formula	space group	case	functional	remark	result
TiIn6	Fm-3m	-	WC	-	formation energy -0.02 eV per atom
Mg2Pt6C	Fm-3m	lattice fixed to that of Mg2Rh6C	SCAN+rVV10	-	density of states within about 0.2 eV of the Fermi level 0.117 states/eV per atom
ScZr3N4	Pm-3m	-	hybrid DFT (HSE06)	-	calculated band gap 0.00 eV
FrMnCl3	P63/mmc	-	DFT-PBEsol	not the ground state	volume 28.4 Å³ per atom
InGa3P3Sb	R3m	-	HISS	-	calculated smallest direct gap 0.727 eV
Ta3In	P4/mmm	-	rMS-RPBEl	-	calculated band gap 0.00 eV
BeOsSi	I4mm	-	DFT (LDA)	-	formation energy -0.50 eV per atom
K3Na6As2P	Immm	-	DFT (r2SCAN)	-	mean electronic relative permittivity 6.224; long-wavelength refractive index (mean over directions) 2.495